Q: What does r2SCAN give for Y4Bi3As (P4/nmm)?
A: The net spin moment is 0.00 μB/atom.

Task: estimate the r2SCAN result for HfZr4Ge3 (I4/mcm).
Answer: mass density 8.11 g/cm^3, energy above the convex hull of competing phases 49 meV atom⁻¹, cohesive energy per atom 5.90 eV per atom and DOS at the Fermi level 0.50 per eV per atom